* Ge3Hf3N8 [P-6, no. 174], (0001) plane strained biaxially by -1%: DFT (PBE) conduction-band effective mass 0.32 m0
* W2TeO9 [Cm, no. 8]: DFT (PBEsol) (remark: doubtful: it includes the strain energy of another functional's geometry) energy relative to the Cmmm ordering -9.365 meV/atom
* Al2B4N5Sb [P3m1, no. 156]: PBE+D3(BJ) cell volume per atom 9.9 Å^3/atom
* CuCaAlAs2 [Pmmm, no. 47]: PBE+D4 enthalpy of formation -0.06 eV per atom
* TaMoS2Se2 [P-6m2, no. 187], (0001) plane strained biaxially by +2.4%: PBE+D3(BJ) calculated E_gap 0.00 eV
* TaWMoN3 [R3, no. 146]: rev-vdW-DF2 cell volume per atom 10.4 Å^3/atom
* AlGaO3 [R3c, no. 161], +1% [0001] uniaxial strain: DFT (PBEsol) direction-averaged hole mass mh (harmonic mean) 1.447 m0, strain energy 0.886 meV/atom
* EuAu2Al2 [P4/nmm, no. 129]: PBE+U enthalpy of formation -0.66 eV per atom
* GaIn3O6 [Pm], +3% uniaxial strain along [100]: PBE+D3(BJ) (remark: doubtful) direction-averaged hole mass mh (harmonic mean) 2.002 m0
* CSi3O8 [P3m1, no. 156]: DFT (PBEsol) calculated minimum direct band gap 5.056 eV
* CuCdInO3 [P3m1, no. 156], P = 10 GPa: r2SCAN meta-GGA DOS near EF (about ±0.2 eV) 0.335 states/eV per atom
* CdMnCl4, sheet, +3.6% in-plane biaxial strain: DFT (PBEsol) net magnetization 0.83 μ_B/atom
* Hg2ZnTe3 [I-4m2, no. 119]: DFT (PBEsol) cell length a 4.495 angstrom, cell length c 19.16 angstrom, density 7.285 g/cc, avg. NN distance rNN 2.732 angstrom
* PdNiAuZn [P42/mmc, no. 131]: DFT (PBEsol) (remark: doubtful: the cells may differ in a second way, such as a distortion that only some of them made, so their differences needn't come from the stated change) DOS near EF (about ±0.4 eV) 0.707 states/eV per atom, energy relative to the F-43m ordering -21.33 meV/atom
* paraelectric hexagonal YGaO3: DFT (PBE) direction-averaged hole mass mh (harmonic mean) 1.185 m0, G_VRH 70.44 GPa, Hill-averaged Young's modulus 184.2 GPa, C11 231.4 GPa, C12 105.9 GPa
* MnB2 (manganese diboride) [P6/mmm, no. 191], (0001) plane strained biaxially by +0.75%: DFT (PBEsol) strain perpendicular to the (0001) plane -0.593 %
* cubic STO [Pm-3m, no. 221], P = 7.5 GPa: DFT (PBEsol) calculated E_gap 1.86 eV [experiment: SrTiO3 (perovskite, Pm-3m) at ambient pressure: band gap 3.25 eV (indirect)]
* Pb2HgSe3 [P-3m1, no. 164], P = 6 GPa: DFT (PBE) calculated E_gap 0.00 eV
* PbMgSeTe [P3m1, no. 156]: WC conduction-band effective mass 0.40 m0
* Ba4BiSb [I4mm, no. 107], (001) plane strained biaxially by -3%: DFT (PBEsol) cell volume per atom 40.0 Å^3/atom
* HfNbAl6 [C2/m]: DFT (PBEsol) DOS near EF (about ±0.2 eV) 0.270 states/eV per atom
* SrCa2F6 [I4/mmm], +1% biaxial strain in the (001) plane: DFT (PBE) conduction-band effective mass 0.56 m0
* PbZnSiS4 [R3m]: PBE+D3(BJ) cell length a 3.546 angstrom, cell length c 42.79 angstrom, density 4.584 g/cc, avg. NN distance rNN 2.414 angstrom, smallest first-neighbour distance of lead 2.624 angstrom, maximum first-shell bond length around lead 2.624 angstrom
* LiCuSn [P63/mmc, no. 194]: DFT-LDA calculated E_gap 0.00 eV